Calculated properties

Crystal, Symmetry, Case, Functional, Remark, Result
Th6Mg23(111) surface, "Fm-3m, No. 225", "Mg termination above 4 Mg and, on the other side, 3 Mg termination above 3 Th", DFT (r2SCAN), -, surface energy γ̄ (mean of top and bottom surfaces) 1.01 J/m²; mean tensile surface stress averaged over in-plane directions 0.6 N/m
Sr2V0.25Cr0.75O4, "I4/mmm, No. 139", random substitutional alloy, hybrid DFT (HSE06), -, calculated band gap Eg 1.9 eV
hexagonal La2O3, P-3m1, vacancy of O next to interstitial H, DFT (r2SCAN), the atom fills the vacancy, E_bind (positive if bound) for v_O^{••} + H_i′ ⇌ (v_O-H_i)^{•} 1.69 eV
Cr0.25V0.75O2, "Pmma, No. 51", random substitutional alloy, r²SCAN+U, -, average magnitude of the local Cr spin moment (atomic spheres) 2.33 μ_B; average magnitude of the local V spin moment (atomic spheres) 0.62 μ_B
pyrochlore Sc2Si2O7, "Fd-3m, No. 227", Ni_Sc center, hybrid DFT (HSE06), -, (0/−) acceptor level above the valence band 0.76 eV; (0/−) acceptor level below the conduction band 4.92 eV; (−/2−) double acceptor level above the valence band 4.86 eV; (−/2−) double acceptor level below the conduction band 0.81 eV
Ca2Pt7AlP3(101) surface, "I-4m2, No. 119", "Ca termination above Pt, Al, Pt, Ca and P", DFT (r2SCAN), -, E_vac − EF 3.2 eV
Hf2N2Se, "P63/mmc, No. 194", Hf_i center, r²SCAN with HSE06 band edges, further charges may be stable, (4+/3+) transition level above the valence band 0.57 eV; (4+/3+) transition level below the conduction band 0.90 eV; (3+/2+) triple donor level above the valence band 0.91 eV; (3+/2+) triple donor level below the conduction band 0.56 eV
zincblende MgS, -, N_S center, r²SCAN with HSE06 band edges, further charges may be stable, N_unpaired (q = +2) 1; N_unpaired (q = 0) 1; N_unpaired (q = -1) 0.00
spinel Mg2GeO4(100) surface, -, a half-occupied layer of Mg2O4 termination above Ge, DFT (r2SCAN), -, specific surface energy 1.7 J/m²
Cu2Al2TeS3, C2, "F on S's site, site 4c at 0.25 0.28 0.74", r²SCAN with HSE06 band edges, -, "0–0 transition energy for hole capture starting from charge state -1 1.72 eV; reorganisation energy λ for hole capture by a centre of charge -1 0.33 eV; average phonon energy for hole capture in charge state -1 27 meV; S (Huang–Rhys, lower bound) for h⁺ capture at q = -1 12.1; ΔEb (classical, nonradiative hole capture, q = -1) 1.50 eV; luminescence peak if a centre of charge -1 captures a hole radiatively 1.40 eV"
TiTeSe4, "C2/m, No. 12", -, r²SCAN+rVV10, -, energy per unit area required to peel a layer from the bulk 18.7 meV Å⁻²; energy of exfoliation 78 meV atom⁻¹; exfoliation energy E_exf referenced to a more stable stacking sequence 19.0 meV Å⁻²
Sc2RuInC, P4/mmm, "(110) surface, ending in half a plane of Sc over RuInC", DFT (r2SCAN), -, scalar surface stress ½ Tr f (positive if tensile) 2.6 N/m
sphalerite ZnSe, -, Cl_Se-In_Zn associate, hybrid DFT (HSE06), -, E_bind (positive if bound) for Fermi energy at the valence band edge -0.58 eV; E_bind (positive if bound) for Fermi energy at mid-gap -0.58 eV; E_bind (positive if bound) for Fermi energy at the conduction band edge 1.01 eV; E_bind (positive if bound) for neutral pair from neutral constituents 1.01 eV
ThRhSi3(100) surface, "I4mm, No. 107", ThRhSi3 termination above ThRhSi3, DFT (r2SCAN), -, scalar surface stress ½ Tr f (positive if tensile) 2.4 N/m
ordered Cd0.5Zn0.5Se, "Pmn21, No. 31", "N_Se center, site 2a at 0 0.44 0.13, in the growth that favours it most", r²SCAN+rVV10 with HSE06 band edges, -, energy of formation for net charge +1 with the electron chemical potential at the VBM 3.74 eV; energy of formation for net charge 0 with the electron chemical potential at the VBM 3.17 eV; energy of formation for net charge -1 with the electron chemical potential at the VBM 3.23 eV
CaIrO3, P6322, "(10-10) surface, ending in Ca over 2 O", DFT (r2SCAN), -, E_vac − EF 3.3 eV